Simulation summary

When SiO2 (amorphous) is measured, the electron affinity is 0.9 eV (298 K). Within DFT (LDA), the (100) face of stishovite (SiO₂) (d_slab = 8.4 Å) is found to have an electron affinity of 4.2 eV.
Within r2SCAN+rVV10+SOC, a (001)-oriented YGeBi surface (space group No. 63) (d_slab = 12.4 Å) is found to have a calculated band gap of 0.0 eV.
A neutral sulfur vacancy (V_S) (next to 1 Be and 3 Zn) in Be₂Zn₃S₃Se₂ (space group No. 160) (pure-element reservoirs, 40-atom supercell) was studied in DFT (r2SCAN), where its formation energy equals 4.2 eV.
Within DFT (r2SCAN), MgSc₂Hf (space group No. 166) is found to have a lattice constant a of 3.229 Å, a lattice constant c of 31.50 Å, a density of 5.125 g/cm³, a mean distance to the nearest neighbour of 3.168 Å and a shortest distance between two atoms of 3.147 Å.
Cs₂SnCl₆ (space group No. 164) was studied in DFT (LDA) (remark: doubtful), where its hole mass (harmonic mean over directions) equals 3.571 m_e.
Ni2AgCu5 (space group Pmm2) was studied in hybrid DFT (HSE06) (remark: doubtful: it includes the strain energy of another functional's geometry), where its formation energy equals 0.1 eV per atom.
The neutral hydrogen interstitial (Hᵢ) in ordered W₀.₅Mo₀.₅ (space group No. 129) (supercell of 32 atoms, under tungsten-rich conditions) was studied in DFT (r2SCAN), where its formation energy equals 0.7 eV.
a (110)-oriented Cs₂RuCl₆ surface (space group No. 225) (d_slab = 3.6 Å) was studied in DFT (r2SCAN), where its calculated band gap equals 0.5 eV.
Within r2SCAN+rVV10, Y₂IrNi (space group No. 38) is found to have a density of states within about 0.2 eV of the Fermi level of 0.602 states/eV per atom and a mean Fermi velocity of 4.066 10⁵ m/s.
Within DFT (PBEsol), a neutral selenium vacancy (V_Se) (site 6 of 6) in Pb₅Sn₂Se₆Te (space group No. 1) (pure-element reservoirs, 28-atom supercell) is found to have a formation energy of 2.2 eV.
Within DFT (r2SCAN), the (010) surface of Au3In5Sn (space group Imm2) (13.9 Å film) is found to have a work function of 4.3 eV.
LaY₄Au₅ (space group No. 123) was studied in PET-OMat-S (machine-learned potential), where its lowest optical phonon at the zone centre (negative if imaginary) equals 26.11 cm⁻¹.